Calculated properties

Compound & Symmetry & System & Theory & Remark & Surface energy σ [J m-2] \\
\hline
ordered Ba$_{0.5}$Ca$_{0.5}$Mg$_2$Bi$_2$(01-13) slab & P-3m1 & - & r2SCAN & - & 0.49 \\
InTl$_2$SbSe$_4$(01-18) slab & R-3m & - & r2SCAN & - & 0.16 \\
BaSbO$_3$(10-11) slab & R-3 & - & r2SCAN & - & 0.34 \\
Ga$_2$GeTe(010) slab & Pmn2$_1$ & - & r2SCAN+rVV10 & - & 0.42 \\
AuAgNa$_4$(110) slab & P4/mcc & - & r2SCAN & - & 0.38 \\
ordered ZnTe$_{0.125}$Se$_{0.875}$(110) slab & F-43m & - & r2SCAN & - & 0.39 \\
OsFeNbTaSb$_2$(100) slab & Pmm2 & treated as non-magnetic & r2SCAN & may be polar & 2.12 \\
Cs2ZnPb & P63/mmc & (11-28) surface & r2SCAN & perhaps lowered by a distortion & 0.16 \\
MgSb$_2$(110) slab & I4$_1$22 & - & r2SCAN+rVV10 & may be polar & 0.74 \\
AgLiTe(211) slab & F-43m & - & r2SCAN+rVV10 & - & 0.49 \\
magnesium germanium nitride(110) slab & I-42d & - & r2SCAN+rVV10 & - & 2.12 \\
SnIn$_2$ZnAs$_4$(211) slab & I-42m & - & r2SCAN+rVV10 & - & 0.81 \\